First-principles data

CoSn2P2O10 [P21/c] was studied in r²SCAN, where its highest spin magnetic moment among all atomic sites equals 2.710 μ_B.
Within GGA-PBE, rhombohedral Mn<sub>6</sub>AgGe<sub>4</sub> [R-3m, No. 166] is found to have a highest spin magnetic moment among all atomic sites of 2.460 μ_B.